Computed values

Crystal	Case	Theory	Remark	Result
amorphous In-Ga-Zn oxide (In:Ga:Zn = 2:3:1)	O atom (bonded to 1 In, 1 Ga and 1 Zn; 3.40 Å from the defect) at an O vacancy holding one H (charge +1; as H on metal; the missing O was bonded to 2 In and 2 Ga; nearest metals Ga at 1.9 Å, In at 2.3 Å, Ga at 2.5 Å, In at 2.8 Å and Ga at 3.6 Å)	LAK on r2SCAN geometries	such values missed their lab check; a learned potential made the glass	C_Q(¹⁷O) 4.29 MHz
amorphous ternary oxide containing indium and zinc in a mole ratio of 1 to 2	O atom (bonded to 1 In and 3 Zn; 3.47 Å from the defect) at an O vacancy (charge +2; the missing O was bonded to 1 In and 3 Zn; nearest metals Zn at 1.8 Å, In at 2.5 Å, Zn at 2.5 Å, Zn at 2.6 Å and In at 3.3 Å)	r2SCAN meta-GGA	such values missed their lab check; a learned potential made the glass; includes a lasting rearrangement of the glass	C_Q(¹⁷O) -0.97 MHz; EFG asymmetry parameter η 0.85
amorphous ternary oxide containing gallium and zinc in a mole ratio of 2 to 1	O atom (bonded to 3 Ga; 3.93 Å from the defect) at an O vacancy (charge 0; the missing O was bonded to 2 Ga and 1 Zn; nearest metals Ga at 1.4 Å, Ga at 1.7 Å, Zn at 2.1 Å, Ga at 3.5 Å and Ga at 3.8 Å)	r2SCAN meta-GGA	such values missed their lab check; a learned potential made the glass	C_Q(¹⁷O) 5.54 MHz; EFG asymmetry parameter η 0.39
amorphous oxide with a metal composition of In:Ga:Zn = 3:2:1	O atom (bonded to 1 In and 2 Ga; 2.76 Å from the defect) at interstitial H (charge +1; as a hydroxyl; nearest metals Ga at 2.5 Å, In at 2.6 Å, Ga at 2.6 Å, In at 2.7 Å and In at 2.8 Å)	LAK on r2SCAN geometries	such values missed their lab check; a learned potential made the glass	C_Q(¹⁷O) 3.60 MHz
amorphous oxide with a metal composition of In:Ga:Zn = 1:1:2	O atom (bonded to 1 In and 3 Zn; to 1 In and 2 Zn without the defect; 3.90 Å from the defect) at interstitial H (charge +1; as a hydroxyl; nearest metals Zn at 2.3 Å, Zn at 2.4 Å, Ga at 2.8 Å, Zn at 3.1 Å and Ga at 3.2 Å)	LAK on r2SCAN geometries	such values missed their lab check; a learned potential made the glass	C_Q(¹⁷O) 3.01 MHz
amorphous ternary oxide containing indium and gallium in a mole ratio of 1 to 5	O atom (bonded to 3 Ga; 3.70 Å from the defect) (the lower in coupling of 2 such) at an O vacancy holding one H (charge -1; as H on metal; the missing O was bonded to 4 Ga; nearest metals Ga at 1.4 Å, Ga at 1.8 Å, Ga at 2.3 Å, Ga at 2.5 Å and Ga at 3.3 Å)	HSE06 on r2SCAN geometries	such values missed their lab check; a learned potential made the glass; it may ionize in a larger cell; metals trap two of the electrons, and in HSE06 such forms are almost never as stable as charge +1	C_Q(¹⁷O) 3.36 MHz
amorphous ternary oxide containing gallium and zinc in a mole ratio of 1 to 2	O atom (bonded to 1 Ga and 2 Zn; 3.92 Å from the defect) at an O vacancy (charge 0; the missing O was bonded to 1 Ga and 3 Zn; nearest metals Zn at 1.6 Å, Zn at 1.7 Å, Ga at 1.8 Å, Zn at 2.3 Å and Zn at 3.5 Å)	HSE06 on r2SCAN geometries	such values missed their lab check; a learned potential made the glass	C_Q(¹⁷O) 4.83 MHz
amorphous ternary oxide containing indium and gallium in a mole ratio of 1 to 1	O atom (bonded to 1 In and 2 Ga at 1.79 to 2.16 Å), quenched structure 8, no defects	LAK on r2SCAN geometries	such values missed their lab check; a learned potential made the glass	C_Q(¹⁷O) 5.39 MHz
amorphous oxide with a metal composition of In:Ga:Zn = 3:1:1	O atom (bonded to 1 In, 1 Ga and 1 Zn; 3.38 Å from the defect) at an O vacancy holding one H (charge -1; as H on metal; the missing O was bonded to 2 In and 1 Ga; nearest metals In at 2.0 Å, Ga at 2.2 Å, In at 2.3 Å, In at 3.4 Å and Ga at 3.6 Å)	HSE06 on r2SCAN geometries	such values missed their lab check; a learned potential made the glass; metals trap two of the electrons, and in HSE06 such forms are almost never as stable as charge +1	C_Q(¹⁷O) 5.52 MHz
amorphous oxide with a metal composition of In:Ga:Zn = 1:2:1	O atom (bonded to 1 In, 1 Ga and 2 Zn; 3.18 Å from the defect) at an O vacancy (charge 0; the missing O was bonded to 2 Ga and 2 Zn; nearest metals Ga at 1.3 Å, Zn at 1.8 Å, Zn at 2.0 Å, Ga at 2.4 Å and Ga at 3.2 Å)	HSE06 on r2SCAN geometries	such values missed their lab check; a learned potential made the glass; includes a lasting rearrangement of the glass	C_Q(¹⁷O) 2.92 MHz
amorphous Ga-Zn oxide (Ga:Zn = 5:1)	O atom (bonded to 3 Ga; 3.27 Å from the defect) at an O vacancy holding one H (charge -1; as H on metal; the missing O was bonded to 2 Ga and 1 Zn; nearest metals Ga at 1.6 Å, Ga at 1.6 Å, Zn at 2.3 Å, Ga at 2.9 Å and Ga at 3.1 Å)	LAK on r2SCAN geometries	such values missed their lab check; a learned potential made the glass; metals trap two of the electrons	C_Q(¹⁷O) 5.31 MHz
amorphous ternary oxide containing indium and zinc in a mole ratio of 2 to 1	O atom (bonded to 3 In and 1 Zn; 3.98 Å from the defect) at interstitial H (charge -1; as H on metal; nearest metals In at 1.9 Å, In at 2.0 Å, Zn at 2.9 Å, In at 3.1 Å and In at 3.1 Å)	LAK on r2SCAN geometries	such values missed their lab check; a learned potential made the glass; usually not the lowest form at this charge	C_Q(¹⁷O) -2.28 MHz
amorphous ternary oxide containing gallium and zinc in a mole ratio of 1 to 5	O atom (bonded to 4 Zn; 2.38 Å from the defect) at interstitial H (charge -1; as a hydroxyl; nearest metals Zn at 2.2 Å, Zn at 2.4 Å, Zn at 2.4 Å, Zn at 2.4 Å and Zn at 2.8 Å)	LAK on r2SCAN geometries	such values missed their lab check; a learned potential made the glass; it may ionize in a larger cell; metals trap two of the electrons, and in HSE06 such forms are almost never as stable as charge +1; includes a lasting rearrangement of the glass; the sign means little, as η is near 1	C_Q(¹⁷O) -1.28 MHz
amorphous ternary oxide containing indium and gallium in a mole ratio of 2 to 1	O atom (bonded to 1 In and 2 Ga; 2.70 Å from the defect) at an O vacancy holding one H (charge +1; as H on metal; the missing O was bonded to 4 In; nearest metals In at 2.2 Å, In at 2.2 Å, In at 2.4 Å, In at 2.6 Å and In at 3.6 Å)	LAK on r2SCAN geometries	such values missed their lab check; a learned potential made the glass	C_Q(¹⁷O) 5.25 MHz
amorphous oxide with a metal composition of In:Ga:Zn = 2:1:1	O atom (bonded to 2 In and 1 Ga; 2.85 Å from the defect) at an O vacancy (charge 0; the missing O was bonded to 1 In, 2 Ga and 1 Zn; nearest metals Ga at 1.6 Å, Ga at 1.6 Å, In at 2.2 Å, Zn at 2.4 Å and In at 3.7 Å)	r2SCAN meta-GGA	such values missed their lab check; a learned potential made the glass	C_Q(¹⁷O) 4.41 MHz; EFG asymmetry parameter η 0.48
amorphous Ga-Zn oxide (Ga:Zn = 1:1)	O atom (bonded to 2 Ga and 2 Zn at 1.85 to 2.36 Å), defect-free, quenched sample 4	LAK on r2SCAN geometries	such values missed their lab check; a learned potential made the glass	C_Q(¹⁷O) 3.37 MHz
amorphous In-Ga-Zn oxide (In:Ga:Zn = 2:1:3)	O atom (bonded to 1 In and 4 Zn; to 4 Zn without the defect; 3.24 Å from the defect) at interstitial H (charge +1; as a hydroxyl; nearest metals Zn at 2.4 Å, Zn at 2.5 Å, In at 2.5 Å, Ga at 2.7 Å and In at 2.7 Å)	r2SCAN meta-GGA	such values missed their lab check; a learned potential made the glass; includes a lasting rearrangement of the glass; the sign means little, as η is near 1	C_Q(¹⁷O) 2.71 MHz; EFG asymmetry parameter η 0.97
amorphous In2O3 (a-In2O3)	O atom (bonded to 4 In; 3.95 Å from the defect) at interstitial H (charge +1; as a hydroxyl; nearest metals In at 2.4 Å, In at 2.7 Å, In at 2.8 Å, In at 2.9 Å and In at 3.7 Å)	r2SCAN meta-GGA	such values missed their lab check; a learned potential made the glass	C_Q(¹⁷O) 2.80 MHz; EFG asymmetry parameter η 0.67
amorphous oxide with a metal composition of In:Ga:Zn = 1:4:1	O atom (bonded to 3 Ga; 2.74 Å from the defect) at an O vacancy (charge +2; the missing O was bonded to 2 Ga and 2 Zn; nearest metals Ga at 2.0 Å, Zn at 2.4 Å, Ga at 2.8 Å, Zn at 2.9 Å and Zn at 3.3 Å)	LAK on r2SCAN geometries	such values missed their lab check; a learned potential made the glass	C_Q(¹⁷O) 5.98 MHz
amorphous ternary oxide containing indium and zinc in a mole ratio of 5 to 1	O atom (bonded to 4 In; 3.53 Å from the defect) at interstitial H (charge -1; as H on metal; nearest metals In at 1.9 Å, In at 2.0 Å, In at 2.9 Å, In at 3.1 Å and In at 3.3 Å)	HSE06 on r2SCAN geometries	such values missed their lab check; a learned potential made the glass; usually not the lowest form at this charge; includes a lasting rearrangement of the glass	C_Q(¹⁷O) -2.47 MHz
amorphous ternary oxide containing indium and zinc in a mole ratio of 1 to 5	O atom (bonded to 1 In and 3 Zn; 3.33 Å from the defect) at interstitial H (charge -1; as H on metal; nearest metals Zn at 1.7 Å, Zn at 1.7 Å, Zn at 2.9 Å, Zn at 3.1 Å and Zn at 3.2 Å)	LAK on r2SCAN geometries	such values missed their lab check; a learned potential made the glass; usually not the lowest form at this charge	C_Q(¹⁷O) 4.34 MHz
amorphous ternary oxide containing indium and gallium in a mole ratio of 1 to 2	O atom (bonded to 3 In and 1 Ga at 1.98 to 2.50 Å), quenched structure 7, no defects	LAK on r2SCAN geometries	such values missed their lab check; a learned potential made the glass	C_Q(¹⁷O) 3.73 MHz
amorphous ternary oxide containing indium and zinc in a mole ratio of 1 to 3	O atom (bonded to 1 In and 3 Zn; 3.13 Å from the defect) at interstitial H (charge +1; as a hydroxyl; nearest metals Zn at 2.4 Å, Zn at 2.4 Å, Zn at 2.5 Å, Zn at 2.5 Å and In at 3.0 Å)	HSE06 on r2SCAN geometries	such values missed their lab check; a learned potential made the glass; includes a lasting rearrangement of the glass	C_Q(¹⁷O) -1.46 MHz
amorphous oxide with a metal composition of In:Ga:Zn = 1:3:6	O atom (bonded to 3 Zn; 3.63 Å from the defect) at an O vacancy (charge +2; the missing O was bonded to 2 Ga and 1 Zn; nearest metals Ga at 1.6 Å, Ga at 2.0 Å, Zn at 2.4 Å, Ga at 3.3 Å and Zn at 3.3 Å)	LAK on r2SCAN geometries	such values missed their lab check; a learned potential made the glass; includes a lasting rearrangement of the glass	C_Q(¹⁷O) 3.49 MHz